First-principles data

| formula | space group | system | theory | remark | result |
|---|---|---|---|---|---|
| AlB2-type MgB2 | P6/mmm | Nb substituting for Mg, 12.5% Nb | PBEsol | - | DOS within ~0.4 eV of E_F 0.280 states/eV per atom |
| Pt6Ir4AlCo | No. 38 | - | MACE-MPA-0 (machine-learned potential) | not the ground state | mean atomic volume 14.7 Å³ per atom |
| YGa2Sb | No. 123 | neutral hydrogen at an interstitial site (H_i), 32-atom cell, from the pure elements | PBEsol | - | energy of formation 0.96 eV |
| SnBiSe | P3m1 | sheet, 2 layers | r2SCAN+rVV10 | - | calculated energy band gap 0.00 eV |
| delafossite PtCoO2 | - | phosphorus substitutional on cobalt (P_Co), 1 in 7 | r²SCAN | - | a-axis lattice constant 2.827 Å; c 17.83 Å; avg. dopant–NN distance (6 neighbors) 1.736 Å; volume change per atom 0.603 % |
| Ta2O5 | No. 65 | cerium substitutional on tantalum (Ce_Ta), 1 in 12 | r²SCAN | - | a-axis lattice constant 3.876 Å; b 13.18 Å; c 3.894 Å; avg. dopant–NN distance (6 neighbors) 2.202 Å; volume change per atom 3.065 % |
| CdGaSbTe | No. 160 | (11-20) face, 6.6 Å film | HSE12s | - | calculated energy band gap 1.13 eV |
| HfNb2Se6 | No. 12 | - | PBEsol+DMFT | - | calculated energy band gap 0.00 eV |
| alpha-As2Te3 | C2/m | Fe substituting for Te (site 3 of 3), 1 in 18 | rVV10 | doubtful | substitution energy 2.02 eV |
| Zr2BN | No. 63 | (001) face, 12.7 Å film | r²SCAN | - | γ_surf 2.58 J m-2 |
| WMo2VTe8 | No. 156 | neutral tellurium self-interstitial (Te_i), 36-atom cell | HSE06 | - | net spin magnetization integrated over the cell 3 Bohr magnetons; max. atomic spin moment m_s 1.567 Bohr magnetons |
| Au6Ag2Ge | No. 65 | - | PET-MAD-S 1.6 (machine-learned potential) | - | mean atomic volume 18.1 Å³ per atom |
| Zr3AlC | Cmcm | - | PBEsol | - | enthalpy of formation -0.64 eV per atom |
| MgMn2Cl6 | No. 12 | - | LDA | not the ground state | max. atomic spin moment m_s 4.781 Bohr magnetons |
| Co3CuNi | No. 8 | - | HSE06 | doubtful: the cell isn't fully relaxed | magnetic moment per atom 1.39 μB/atom |
| Sc5SbSe5 | No. 12 | (100) face, 5.8 Å film | TM | doubtful: it includes the strain energy of another functional's geometry | γ_surf 1.52 J m-2 |